Calculated properties

Crystal; Space group; Case; Theory; Volume [Å³ per atom]
Ba1 Ca1 F2; #166; uniaxial [112̄0] strain of +0.8%; DFT-HSE06; 26.7